monoclinic Cs2 Pa1 Sc2 Te6 [C2/m]; r2SCAN+rVV10; distance between the nearest scandium and tellurium atoms 2.95 Å; distance between the nearest protactinium and tellurium atoms 3.07 Å; distance between the nearest cesium and tellurium atoms 3.76 Å
tetragonal Cr1 Nb1 O4 [I41md]; r2SCAN+U; distance between the nearest niobium and oxygen atoms 1.91 Å; distance between the nearest chromium and oxygen atoms 1.97 Å
YMnCuSi2 [I-4m2]; r2SCAN meta-GGA; closest Si–Si contact distance 2.38 Å; distance between the nearest copper and silicon atoms 2.42 Å; distance between the nearest manganese and silicon atoms 2.42 Å; distance between the nearest yttrium and silicon atoms 3.06 Å
RaY2CoO5 [Immm]; r2SCAN+U; distance between the nearest cobalt and oxygen atoms 1.89 Å; distance between the nearest yttrium and oxygen atoms 2.25 Å; distance between the nearest radium and oxygen atoms 2.92 Å
Na2CrMoO4 [P2/m]; r2SCAN+U; distance between the nearest chromium and oxygen atoms 2.03 Å; distance between the nearest molybdenum and oxygen atoms 2.14 Å; distance between the nearest sodium and oxygen atoms 2.32 Å
K4(Se2)(SeH)2 [C2/m]; r2SCAN+rVV10; distance between the nearest hydrogen and selenium atoms 1.47 Å; closest Se–Se contact distance 2.40 Å; distance between the nearest potassium and selenium atoms 3.22 Å
Pd6SnTeS [I4mm]; r2SCAN meta-GGA; distance between the nearest palladium and sulfur atoms 2.33 Å; distance between the nearest palladium and tellurium atoms 2.73 Å; distance between the nearest palladium and tin atoms 2.80 Å; closest Pd–Pd contact distance 2.82 Å
monoclinic Mg3 Pt2 Sr1 [C2/m]; r2SCAN meta-GGA; distance between the nearest magnesium and platinum atoms 2.58 Å; distance between the nearest strontium and platinum atoms 3.32 Å
tetragonal Ba1 Ir1 Sn5 [P4/mmm]; r2SCAN meta-GGA; distance between the nearest iridium and tin atoms 2.82 Å; distance between the nearest barium and tin atoms 3.39 Å
rhombohedral Ag3 Cu1 S2 [R-3m]; r2SCAN+rVV10; distance between the nearest copper and sulfur atoms 2.10 Å; distance between the nearest silver and sulfur atoms 2.34 Å
CuMn5O12 [C2/m]; r2SCAN+U+rVV10; distance between the nearest copper and oxygen atoms 1.86 Å; distance between the nearest manganese and oxygen atoms 1.89 Å
Heusler ErPd2In; r2SCAN meta-GGA; distance between the nearest erbium and palladium atoms 2.90 Å; distance between the nearest palladium and indium atoms 2.90 Å
orthorhombic Cr1 Fe14 Mn1 [Cmmm]; r2SCAN meta-GGA; closest Fe–Fe contact distance 2.44 Å; distance between the nearest chromium and iron atoms 2.49 Å; distance between the nearest manganese and iron atoms 2.49 Å
monoclinic Cs2 Ge2 S5 [C2/c]; r2SCAN+rVV10; distance between the nearest germanium and sulfur atoms 2.12 Å; distance between the nearest cesium and sulfur atoms 3.41 Å
tetragonal Al2 Au2 Y1 [I4/mmm]; r2SCAN meta-GGA; distance between the nearest gold and aluminum atoms 2.56 Å; distance between the nearest yttrium and gold atoms 3.23 Å
orthorhombic Au2 Mg3 Sc1 [Pmc21]; r2SCAN meta-GGA; distance between the nearest magnesium and gold atoms 2.70 Å; distance between the nearest scandium and gold atoms 2.86 Å
SeF4 [P212121]; r2SCAN+rVV10; distance between the nearest selenium and fluorine atoms 1.70 Å
orthorhombic As2 Ta5 W1 [Immm]; r2SCAN meta-GGA; distance between the nearest tantalum and arsenic atoms 2.63 Å; distance between the nearest tantalum and tungsten atoms 2.78 Å
triclinic F7 Fe2 Ra1 [P-1]; r2SCAN+U; distance between the nearest iron and fluorine atoms 1.88 Å; distance between the nearest radium and fluorine atoms 2.71 Å
rhombohedral Al [R-3m]; r2SCAN meta-GGA; closest Al–Al contact distance 2.82 Å
monoclinic Ag1 Li3 Te6 Th2 [C2/m]; r2SCAN+rVV10; distance between the nearest lithium and tellurium atoms 3.02 Å; distance between the nearest silver and tellurium atoms 3.10 Å; distance between the nearest thorium and tellurium atoms 3.12 Å
rhombohedral Br8 Rb6 Zn1 [R-3]; r2SCAN+rVV10; distance between the nearest zinc and bromine atoms 2.67 Å; distance between the nearest rubidium and bromine atoms 3.36 Å
monoclinic F4 Li1 Np1 [C2/c]; r2SCAN meta-GGA; distance between the nearest lithium and fluorine atoms 1.89 Å; distance between the nearest neptunium and fluorine atoms 2.38 Å
C26H42Si2 [P-1]; r2SCAN+rVV10; distance between the nearest carbon and hydrogen atoms 1.09 Å; closest C–C contact distance 1.23 Å; distance between the nearest silicon and carbon atoms 1.84 Å
orthorhombic Mn5 Nb6 Ru1 [Immm]; r2SCAN meta-GGA; distance between the nearest niobium and manganese atoms 2.62 Å; distance between the nearest niobium and ruthenium atoms 2.68 Å
C14H10Cl2N2 [P21/c]; r2SCAN+rVV10; distance between the nearest carbon and hydrogen atoms 1.08 Å; distance between the nearest carbon and nitrogen atoms 1.29 Å; closest C–C contact distance 1.38 Å; distance between the nearest carbon and chlorine atoms 1.74 Å
CsRbCuAs [Ama2]; r2SCAN+rVV10; distance between the nearest copper and arsenic atoms 2.32 Å; distance between the nearest rubidium and copper atoms 3.52 Å; distance between the nearest cesium and copper atoms 3.58 Å
hexagonal Ca11 Sr1 [P6/mmm]; r2SCAN meta-GGA; closest Ca–Ca contact distance 3.66 Å; closest Sr–Sr contact distance 3.85 Å
orthorhombic Ga1 Pd5 Sc6 [Cmmm]; r2SCAN meta-GGA; distance between the nearest scandium and palladium atoms 2.80 Å; distance between the nearest scandium and gallium atoms 2.88 Å
LaMn6Al6 [Imm2]; r2SCAN meta-GGA; closest Mn–Mn contact distance 2.55 Å; distance between the nearest manganese and aluminum atoms 2.61 Å; closest Al–Al contact distance 2.67 Å; distance between the nearest lanthanum and aluminum atoms 3.11 Å
orthorhombic Mg2 Pt1 Sn1 [Cmc21]; r2SCAN meta-GGA; distance between the nearest magnesium and platinum atoms 2.71 Å; distance between the nearest platinum and tin atoms 2.71 Å
orthorhombic Cu2 Sb2 Y1 [Cmcm]; r2SCAN meta-GGA; closest Cu–Cu contact distance 2.49 Å; distance between the nearest copper and antimony atoms 2.63 Å; closest Sb–Sb contact distance 3.03 Å; distance between the nearest yttrium and antimony atoms 3.18 Å